r²SCAN+rVV10 predicts that the reaction N-SiH2(NHtBu)* + NH2 → N-SiH(NHtBu)* + NH3 (hydrogen abstraction by a radical; following N-H* + SiH2(NHtBu)2 → N-SiH2(NHtBu)* + tBuNH2; the grafted Si is bonded to one NH of the surface) on β-Si3N4(0001) surface with 6.0 NH2/nm² and 6.0 NH/nm² (cell area 1.50 nm²) has a highest occupied level of the slab relative to the vacuum level after the reaction and removal of any gaseous product of -4.03 eV, a post-reaction slab LUMO (vs. vacuum, any volatile product removed) of -1.82 eV and a Δμ_⊥ per cell after the step vs. the surface before it (positive outward, any gas product removed) of -0.03 e Å.
r²SCAN+rVV10 gives the etch step (*O)3Si(OCH3) + HCl(g) → (*O)3SiCl + CH3OH(g) (HCl replacing OCH3) on α-cristobalite SiO2(101) with 4.9 OCH3 per nm² (1.63 nm² cell) a highest occupied level of the slab relative to the vacuum level before reaction of -6.72 eV, a slab conduction band minimum (CBM) including surface states, relative to vacuum, before reaction of -0.48 eV and a difference in outward supercell dipole between the transition state and the starting surface (TS minus surface) of -0.02 e Å.
r²SCAN+rVV10 gives the etch step (*Si)(*SiH)2Si• + Br2(g) → (*Si)(*SiH)2SiBr + Br(g) (the dangling bond taking Br from Br2) on Si(110), with one H on each top Si atom (1.25 nm² cell) (remark: its k-points omit Γ, so the gap may be too wide) a highest occupied level of the slab relative to the vacuum level before reaction of -5.07 eV, a slab conduction band minimum (CBM) including surface states, relative to vacuum, before reaction of -3.87 eV, a highest occupied energy level of the slab relative to vacuum after the reaction step and removal of any gaseous product of -5.47 eV and an E_LUMO of the reacted slab (E_vac = 0, any gas product removed) of -3.39 eV.